First-principles data

* Al4As3F3 [Cm]: PBE harmonic mean of the directional hole effective masses 0.303 m0